First-principles data

TaNbW2C4 [P2/m] (+0.5% biaxial strain in the (100) plane) was studied in DFT (PBE), where its volume per atom equals 10.9 Å^3/atom.